Task: estimate the DLPNO-CCSD(T)/CBS//B3LYP-D4 plus ωB97M-V/SMD solvation result for HF2⁻-induced Si–C bond scission in Si(OH)F2–CH3 (low-k OSG cluster model) in aqueous solution (3 added explicit waters, c(etchant) = 1 mol/L, along the associative path) (remark: this method missed its lab check; B3LYP-D4 and ωB97M-V disagree, so the saddle may be misplaced).
Answer: maximum Gibbs energy rise from the reactants or any minimum to a later transition state at 25 °C 128.6 kJ mol⁻¹ and base-10 logarithm of the per-bond Eyring rate in s⁻¹ at 25 °C and an etchant concentration of 1 mol L⁻¹ -9.7

Task: estimate the transition-state theory on HSE06-D3(BJ)//r2SCAN+rVV10 result for the reaction O-H* + Ru(C6H6)(chd) → O-Ru(C6H6)(chd·H)* (Ru(C6H6)(chd) = (benzene)(1,3-cyclohexadiene)ruthenium) on amorphous Al2O3 with 7.2 OH per nm² (1.11 nm² cell, gas at 10 Pa) (remark: r2SCAN+rVV10 missed its lab check on sticking probabilities; a lower path may exist; includes a surface proton's move; one patch of a glass that a learned potential made; other bonds change too; the product can fall back, so it assumes a further step that takes 1 s; the slab has a lower form).
Answer: log10 of the net turnover frequency in s⁻¹ at 150 °C, neglecting competing reactions -7.0, log10 of the net turnover frequency in s⁻¹ at 250 °C, neglecting competing reactions -8.6, log10 of the net turnover frequency in s⁻¹ at 350 °C, neglecting competing reactions -9.6 and log10 of the net turnover frequency in s⁻¹ at 450 °C, neglecting competing reactions -10.4

Task: estimate the scalar-relativistic ωB97M-V result for an isolated pair of neutral Ar and Ni atoms (lowest electronic state found, relative to the separate atoms) (remark: not checked against measurements).
Answer: interaction energy at a separation of 0.5 Å 968.6 eV, interaction energy at a separation of 0.6 Å 528.9 eV, interaction energy at a separation of 0.7 Å 288.6 eV, interaction energy at a separation of 0.8 Å 166.0 eV, interaction energy at a separation of 0.9 Å 100.9 eV and interaction energy at a separation of 1 Å 63.77 eV

Task: estimate the r2SCAN with half a core hole result for an O atom (neighbours In at 2.11 Å (which has 5 O), In at 2.15 Å (5 O), In at 2.27 Å (6 O), In at 2.36 Å (6 O)) in glassy In2O3 (defect-free, melt-quenched sample 1, broadened by 1 eV, energy scale aligned to the experimental peak of ZnO) (remark: not checked against measurements; a learned potential made the glass).
Answer: oxygen K-edge photoabsorption cross section at peak 1 of 3 1.06 Mb, σ_abs at O K-edge peak 2 of 3 1.04 Mb and σ_peak (O K-edge XAS, peak 3 of 3) 0.48 Mb

Task: estimate the binary-encounter-Bethe (BEB) theory on Hartree-Fock orbitals with an ωB97M-V threshold result for gaseous InCl(NEt2) (name: chloro(diethylamido)indium) (remark: not checked against measurements).
Answer: total electron-impact ionization cross section at 70 eV 19.8 Å², total electron-impact ionization cross section at 100 eV 19.3 Å², total electron-impact ionization cross section at 200 eV 15.4 Å², total electron-impact ionization cross section at 500 eV 9.17 Å² and total electron-impact ionization cross section at 1000 eV 5.60 Å²

Q: What does r²SCAN give for a free-standing (111) nanofilm (thickness 3.1 nm) of Cu (copper) (space group Fm-3m) (15-atomic-layer slab, ordered N adsorption on the top side at a coverage of 9 × 10¹⁴ atoms/cm², conduction along [10-1] at 300 K) (remark: not checked against measurements; the adsorbed layer is unstable against desorbing as molecules)?
A: The ballistic conductance divided by width (G_b/W) is 33.0 G₀/nm, the Sharvin conductance per unit cross section G_Sh/A is 0.826 ×10¹⁵ S/m², the bulk-normalized ballistic conductance per area is 0.703, the CRTA conductivity divided by the bulk value at identical τ is 0.537 and the G_bal/G_bal,clean along the same crystal direction is 0.708.

Task: estimate the r²SCAN result for a Ga atom (bonded to 4 O; 3.05 Å from the defect) at interstitial H (charge -1; as a hydroxyl; nearest metals Zn at 2.4 Å, Zn at 2.6 Å, Zn at 2.6 Å, Ga at 2.7 Å and In at 2.7 Å) in amorphous In-Ga-Zn-O (In:Ga:Zn = 1:1:4) (remark: not checked against measurements; a learned potential made the glass; the structure isn't a minimum in HSE06; it may ionize in a larger cell; metals trap two of the electrons, and in HSE06 such forms are almost never as stable as charge +1; without the cell's charged background, about 0.2 eV higher per unit of positive charge; with the core hole its sign may differ).
Answer: initial-state Ga 1s core-level binding energy shift relative to the Ga average in the defect-free film 0.01 eV and Ga 1s BE shift (initial state only, same atom, defective minus pristine) 0.02 eV

Task: estimate the HSE06 on r2SCAN geometries result for an O atom (bonded to 2 In and 2 Zn; 3.83 Å from the defect) at interstitial H (charge -1; as a hydroxyl; nearest metals Zn at 2.4 Å, Ga at 2.5 Å, Zn at 2.6 Å, In at 2.8 Å and In at 3.0 Å) in amorphous In-Ga-Zn oxide (In:Ga:Zn = 5:1:6) (remark: such values missed their lab check; a learned potential made the glass; it may ionize in a larger cell; metals trap two of the electrons, and in HSE06 such forms are almost never as stable as charge +1).
Answer: ¹⁷O NMR quadrupolar coupling parameter C_Q 2.11 MHz

Task: estimate the r²SCAN result for Pd5TlP (space group P4/mmm).
Answer: unit-cell parameter a 3.964 Å and unit-cell parameter c 7.068 Å

Task: estimate the GGA-PBEsol result for wurtzite GaN with Lu on 8.33% of the cation sites ((0001) film at 0% biaxial strain, one quasi-random Ga44Lu4N48 cell) (remark: not checked against measurements).
Answer: kt² 2.8 %

Task: estimate the r²SCAN result for an O atom (bonded to 1 In, 2 Ga and 1 Zn at 1.88 to 2.41 Å) in amorphous In-Ga-Zn-O (In:Ga:Zn = 1:4:1) (quenched sample no. 1, free of defects) (remark: such values missed their lab check; a learned potential made the glass).
Answer: ¹⁷O NMR quadrupolar coupling parameter C_Q -3.56 MHz and electric field gradient asymmetry parameter 0.44

Q: What does r2SCAN+rVV10 give for the reaction O-H* + SiMe3(NMe2) → O-SiMe3* + HNMe2 (first ligand exchange) on hydroxylated wurtzite ZnO(10-10), with 3.0 terminal OH, 3.0 bridging OH and 3.0 H2O per nm² (1.34 nm² cell) (remark: not checked against measurements)?
A: The precursor-state adsorption energy before reaction (negative = bound) is -0.77 eV, the overall reaction energy, from separated reactants to separated products is -0.52 eV, the ΔE_rxn from the separated reactants to the separated products, at the most favourable site found is -0.90 eV, the reaction energy ΔE, separated reactants → adsorbed products (before desorption) is -0.92 eV and the energy required to desorb the gaseous product is 0.40 eV.

Task: estimate the r2SCAN with HSE06 band edges result for Al on Cu's site in Cu2O (space group Pn-3m).
Answer: zero-phonon line energy E_ZPL for capture of a hole by the defect with charge 0 1.21 eV, d_FC (hole capture, initial charge state 0) 0.05 eV and PL FWHM (300 K, hole capture, initial charge 0) 0.13 eV

Task: estimate the r2SCAN+rVV10 result for a freestanding (100)-oriented ZrO2 thin film 6 cation layers thick, cut from the ferroelectric orthorhombic Pca2_1 phase (polar c axis, 1 O replaced with F (2 F per O) on each face of a 26 Å² surface cell) (remark: not checked against measurements).
Answer: relative change in interlayer spacing from the bulk value for cation layers 1 and 2 (layer 1 at the surface, mean of the two faces) 0.4 %, relative change in interlayer spacing from the bulk value for cation layers 2 and 3 (layer 1 at the surface, mean of the two faces) 0.3 % and relative change in interlayer spacing from the bulk value for cation layers 3 and 4 (layer 1 at the surface, mean of the two faces) 0.2 %

Task: estimate the LAK + Landauer transport result for the Σ59 (7-13)[11-2] symmetric tilt grain boundary in fcc Ir (remark: the same calculation in r2SCAN missed its lab check).
Answer: area-specific resistance 0.659 fΩ m², mean probability of electron backscattering at the interface 57.0 % and Landauer–Büttiker conductance per unit area 0.8655 ×10¹⁵ S/m²

Q: What does HSE give for a N-for-O substitution in monoclinic hafnia (space group P21/c) (lowest-energy configuration for each charge state) (remark: the supercell may bias an open shell's anisotropy; not checked against measurements)?
A: The lowest principal elastic dipole moment at charge +4 and E_F = E_v (positive sign: defect expands the lattice) is 2.7 eV, the intermediate principal value of the force dipole tensor (elastic dipole, positive for dilation of the crystal) in the +4 charge state, E_F at the valence band top is 13.3 eV and the largest elastic dipole eigenvalue at charge +4, Fermi energy at the valence-band maximum (positive if the lattice expands) is 19.3 eV.